First-principles data

| Crystal | Space group | Theory | Density of electronic states g(E) within roughly 0.2 eV on either side of the Fermi level [states/eV per atom] |
|---|---|---|---|
| SrLaAg2Si2 | P-3m1, #164 | DFT (LDA) | 0.530 |